Calculations on the nickel cobalt oxide Ni2Co3O9 (space group #2) (gap: HSE06, wavelength: 365, period: 100, width: 30, height: 150) with r²SCAN, with independent particles yield a film's refractive index n at 365 nm of 2.48 and a film's extinction coefficient k at 365 nm of 1.98.
With r²SCAN, for the best-conducting or the mean polarisation, we obtain for TiWRe2 intermetallic (space group #225) (remark: above a zero of ε1 at 0.65 eV that is too damped to count) an energy of the lowest plasmon for the best-conducting or the mean polarisation of 16.11 eV.
Calculations on lanthanum lutetium oxide (space group #148) (temperature: 300) with Boltzmann equation in PET-MAD, on a structure that the potential relaxed and DFT didn't yield a mean lattice thermal conductivity at 300 K by the Boltzmann equation in a learned potential of 6.04 W/(m K), a lattice thermal conductivity in its best direction at 300 K by the Boltzmann equation in a learned potential of 6.41 W/(m K), a lattice thermal conductivity in its worst direction at 300 K by the Boltzmann equation in a learned potential of 5.31 W/(m K), a ratio of the best direction's lattice thermal conductivity to the worst's at 300 K by the Boltzmann equation in a learned potential of 1.21, a mean lattice thermal conductivity with one isotope of each element at 300 K by the Boltzmann equation in a learned potential of 6.04 W/(m K) and a mean width of the phonons, as a share of their frequency, at 300 K by the Boltzmann equation in a learned potential of 2.70 %.
Calculations on Cu5ZnPt2O8 (space group Immm) with r²SCAN+U yield a bulk modulus of 170 GPa.
Calculations on the copper zinc aluminum sulfide CuZn2AlS4 (space group #82) (temperature: 300) with r2SCAN meta-GGA yield a lattice thermal conductivity along c at 300 K by the Boltzmann equation in r2SCAN of 12.27 W/(m K).
Calculations on the barium ruthenium antimonide BaRu2Sb2 (space group #139) with r2SCAN meta-GGA yield a volume of 24.6 Å³/atom.
Calculations on wurtzite indium antimonide with Meep, on r²SCAN with the gap of HSE06 yield a wire-grid extinction ratio at 365 nm of 46.1 dB and a wire-grid transmittance at 365 nm of 61 %.
With r2SCAN meta-GGA, we obtain for Ca3Pr3Th2Zn4 (space group P4/mmm) (remark: 4f moments left out) a net magnetic moment of 0.00 μB/atom.